Calculated properties

formula	system	method	remark	E<sub>surf</sub> [J/m²]
(0 0 1)-oriented MnP-type NiSi surface	5.6-Å-thick slab	r2SCAN meta-GGA	doubtful: it includes the strain energy of another functional's geometry	2.03